With LDA, we obtain for half-Heusler MnNiAs a magnetic moment of 1.33 μB/atom.
With WC, we obtain for a (0001)-oriented surface of hexagonal diamond silicon (12.7 Å thick hydrogen-passivated film) a computed direct band gap of 1.206 eV. Experiment gives bulk Si (Fd-3m) a smallest direct gap of 3.4 eV (298 K, at Γ).
With PBE, we obtain for a (110)-oriented surface of Cs2ScInF6 in Fm-3m (film thickness 10.0 Å) a surface energy γ of 0.17 J m⁻².
Calculations on Cs2Au2I3Br3 in Fmm2 with SevenNet-l3i5 (machine-learned potential) yield an atomic volume of 40.2 Å^3/atom.
With PBE, we obtain for Ta3Ge2Si4 in C2 an atomic volume of 15.2 Å^3/atom.
With HSE06, we obtain for a 2D slab of chromium sulfide bromide a computed bandgap of 2.01 eV.
Calculations on a (110)-oriented surface of rutile titanium dioxide (film thickness 13.0 Å) with PBE (remark: doubtful: it includes the strain energy of another functional's geometry) yield a surface energy γ of 0.32 J m⁻². As measured, TiO2 (rutile, P42/mnm) has a mean surface energy of 2.2 J/m² (calorimetry).
With PBEsol, we obtain for a (001)-oriented surface of tetragonal tungsten disilicide (film thickness 7.8 Å) an electronic DOS in a window of about ±0.2 eV centered on the Fermi energy of 0.612 states/eV per atom.
Calculations on a (100) film of Ga2O3 (about 12 Å thick) with PBEsol yield a computed direct band gap of 2.208 eV.
With PBE, we obtain for a N_O center in rutile tungsten dioxide (with 25% nitrogen) an electronic DOS in a window of about ±0.4 eV centered on the Fermi energy of 0.438 states/eV per atom.
Calculations on a Zn_Ni center in LaNiSi in I41md (at a (001) biaxial strain of -1.5% (ordered structure's axes), site fraction 1/10) with MACE-MPA-0 (machine-learned potential) yield a substitution energy of 0.27 eV.
With LDA, we obtain for a 2D slab of NbMoSe4 in Pmma (1 layer thick) (remark: doubtful: it includes the strain energy of another functional's geometry) an enthalpy of formation of -0.71 eV atom⁻¹.
With PBE, we obtain for a (010)-oriented surface of Ni2GeSi in Pmc21 (film thickness 17.2 Å) an electron work function of 4.36 eV.
Calculations on the (0001) surface of Re in P63/mmc (6.7 Å film) with PBE yield an electron work function of 5.03 eV. Measurements on Re (hcp, P63/mmc) find a work function of 5.5 eV ((0001) face, highest reported value).
With PBE0@PBE, we obtain for the (11-20) surface of Li2NbBiO6 in R-3 (7.9 Å film) a computed bandgap of 3.09 eV.
With PBE, we obtain for a (100)-oriented surface of SrPd2As2 in P4/nmm (film thickness 4.5 Å) an electronic DOS in a window of about ±0.2 eV centered on the Fermi energy of 0.740 states/eV per atom.
Calculations on a Si_Ge[0] center in Si2GeO6 in C2 (36-site supercell) with revPBE yield a computed max. energy gap near E_F of 4.877 eV and a computed highest occupied to lowest unoccupied eigenvalue gap of 4.877 eV.
With PBEsol, we obtain for a (110)-oriented surface of MgAgAs-type LuAuSn (film thickness 9.3 Å) an electron work function of 4.05 eV.
Calculations on a (110)-oriented surface of MnCoNi2 in F-43m (film thickness 7.9 Å) with PBEsol yield a surface energy γ of 2.22 J m⁻².
With PBE+D3(BJ), we obtain for a 2D slab of SnPtS2SeTe in Pm (1 layer thick) a computed direct band gap of 0.279 eV.
With HSE06@PBE, we obtain for a (100)-oriented surface of InAl2P3 in Cmc21 (film thickness 6.0 Å) a computed direct band gap of 2.423 eV.
With PET-OMat-S (machine-learned potential), we obtain for a (110)-oriented surface of Pd2LiBi in P4/mmm (film thickness 7.2 Å) a surface energy γ of 0.51 J m⁻².
With MACE-MPA-0+D3(BJ) (machine-learned potential), we obtain for a Vac_Se[0] center in a sheet of GeSSe (36-atom supercell, elemental reference states) an E_f of 0.35 eV.
Calculations on GaAl3O6 in Cm with PBEsol yield a lattice parameter a of 11.95 Å, a lattice constant b of 2.960 Å and a lattice parameter c of 5.682 Å.
With SevenNet-0 (machine-learned potential), we obtain for a Vac_C[0] center (site 2 of 2) in Ti4C3N in R-3m (32-atom supercell, elemental reference states) an E_f of 0.70 eV.
Calculations on Se substituting for S (6-fold site) in a sheet of GeBi2S2Te2 (1 in 8) with LDA (remark: doubtful) yield an ionization potential (IP) of 5.52 eV.
With PBE0@PBE, we obtain for the (110) surface of ZrGeTe4 in Cmc21 (11.6 Å film) an ionization potential (IP) of 5.35 eV.
With r2SCAN, we obtain for Si4CGe3 in R3m a lattice parameter a of 3.752 Å and a lattice parameter c of 36.80 Å.
With PET-OMat-S (machine-learned potential), we obtain for a neutral C vacancy (next to 4 Si) in PbSi2C3 in P63mc (36-atom cell, from the pure elements) an E_f of 2.90 eV.
With PBEsol+D3, we obtain for GeSi2C2Sn in Cm (remark: doubtful: it includes the strain energy of another functional's geometry) an enthalpy of formation of 0.31 eV atom⁻¹.
Calculations on a Vac_Ta[0] center in TaNbO5 in Immm (42-atom supercell, elemental reference states) with r2SCAN (remark: doubtful) yield an E_f of 18.30 eV.
With LDA, we obtain for Fe substituting for Ni in TiNiCuZn in P4mm (25% Fe) an electronic DOS in a window of about ±0.4 eV centered on the Fermi energy of 0.748 states/eV per atom.